We ran DFT-r2SCAN on ZrGeO₄ (zirconium orthogermanate) in I4₁/amd (at 300 K) and found that its cubic anharmonic force as a percentage of the harmonic force at classical thermal displacements is 13, its four-phonon percentage of the total scattering rate of heat-carrying phonons is 5 and its coherences' conductivity κC as a percentage of total lattice thermal conductivity is 4.
When SiSe₂ (silicon(IV) selenide) in P2₁/c (at 300 K) is calculated with r2SCAN+rVV10, the cubic anharmonic force as a percentage of the harmonic force at classical thermal displacements is 16, the four-phonon percentage of the total scattering rate of heat-carrying phonons is 13 and the coherences' conductivity κC as a percentage of total lattice thermal conductivity is 10.
We ran r2SCAN+U+rVV10 on RbCrCl₃ in P-1 (at 300 K) and found that its cubic anharmonic force as a percentage of the harmonic force at classical thermal displacements is 25, its four-phonon percentage of the total scattering rate of heat-carrying phonons is 18 and its coherences' conductivity κC as a percentage of total lattice thermal conductivity is 27.
When IrSbTe in P2₁3 (at 300 K) is calculated with DFT-r2SCAN, the cubic anharmonic force as a percentage of the harmonic force at classical thermal displacements is 12, the four-phonon percentage of the total scattering rate of heat-carrying phonons is 4 and the coherences' conductivity κC as a percentage of total lattice thermal conductivity is 0.00.
We ran r2SCAN+rVV10 on AgMg₂GaTe₄ in I-42m (at 300 K) and found that its cubic anharmonic force as a percentage of the harmonic force at classical thermal displacements is 22, its four-phonon percentage of the total scattering rate of heat-carrying phonons is 23 and its coherences' conductivity κC as a percentage of total lattice thermal conductivity is 3.
When BaCaSi in Pnma (at 600 K) is calculated with DFT-r2SCAN, the cubic anharmonic force as a percentage of the harmonic force at classical thermal displacements is 27, the four-phonon percentage of the total scattering rate of heat-carrying phonons is 16 and the coherences' conductivity κC as a percentage of total lattice thermal conductivity is 15.
We ran DFT-r2SCAN on ZrNb3O6 in R-3 (at 600 K) and found that its cubic anharmonic force as a percentage of the harmonic force at classical thermal displacements is 18, its four-phonon percentage of the total scattering rate of heat-carrying phonons is 5 and its coherences' conductivity κC as a percentage of total lattice thermal conductivity is 7.
When Ba₃CuPtO₆ in C2/c (at 600 K) is calculated with DFT-r2SCAN, the cubic anharmonic force as a percentage of the harmonic force at classical thermal displacements is 23, the four-phonon percentage of the total scattering rate of heat-carrying phonons is 7 and the coherences' conductivity κC as a percentage of total lattice thermal conductivity is 17.
When ordered Cs₀.₂₅Na₀.₇₅Li₃GeO₄ in I4/m (at 300 K) is calculated with DFT-r2SCAN, the cubic anharmonic force as a percentage of the harmonic force at classical thermal displacements is 18, the four-phonon percentage of the total scattering rate of heat-carrying phonons is 29 and the coherences' conductivity κC as a percentage of total lattice thermal conductivity is 44.
When Cu₂ScO₄ in C2/c (at 300 K) is calculated with DFT-r2SCAN, the cubic anharmonic force as a percentage of the harmonic force at classical thermal displacements is 16, the four-phonon percentage of the total scattering rate of heat-carrying phonons is 3 and the coherences' conductivity κC as a percentage of total lattice thermal conductivity is 3.
When CaFe₂Si₄O₁₂ in C2 (at 300 K) is calculated with r2SCAN+U, the cubic anharmonic force as a percentage of the harmonic force at classical thermal displacements is 13, the four-phonon percentage of the total scattering rate of heat-carrying phonons is 8 and the coherences' conductivity κC as a percentage of total lattice thermal conductivity is 8.
We ran DFT-r2SCAN on Y₂SiO₄S in Pbcm (at 600 K) and found that its cubic anharmonic force as a percentage of the harmonic force at classical thermal displacements is 20, its four-phonon percentage of the total scattering rate of heat-carrying phonons is 7 and its coherences' conductivity κC as a percentage of total lattice thermal conductivity is 26.
We ran r2SCAN+rVV10 on ZnIn₂SnAs₄ in I-42m (at 300 K) and found that its cubic anharmonic force as a percentage of the harmonic force at classical thermal displacements is 18, its four-phonon percentage of the total scattering rate of heat-carrying phonons is 15 and its coherences' conductivity κC as a percentage of total lattice thermal conductivity is 1.
We ran r2SCAN+rVV10 on CsBiZnTe₃ in Cmcm (at 300 K) and found that its cubic anharmonic force as a percentage of the harmonic force at classical thermal displacements is 24, its four-phonon percentage of the total scattering rate of heat-carrying phonons is 8 and its coherences' conductivity κC as a percentage of total lattice thermal conductivity is 13.
When ordered In₀.₅Al₀.₅BO₃ in R-3 (at 600 K) is calculated with DFT-r2SCAN, the cubic anharmonic force as a percentage of the harmonic force at classical thermal displacements is 17, the four-phonon percentage of the total scattering rate of heat-carrying phonons is 6 and the coherences' conductivity κC as a percentage of total lattice thermal conductivity is 6.
We ran r2SCAN+U on MgNiW₂O₈ in P1 (at 600 K) and found that its cubic anharmonic force as a percentage of the harmonic force at classical thermal displacements is 19, its four-phonon percentage of the total scattering rate of heat-carrying phonons is 10 and its coherences' conductivity κC as a percentage of total lattice thermal conductivity is 18.